We ran r2SCAN shifted to the HSE06 gap on Ca2Ag3RuO6 (C2/m) and found that its b-axis refractive index at 589 nm is 2.66, its refractive index na at 589 nm is 2.69 and its refractive index at 589 nm normal to the ab plane is 2.96.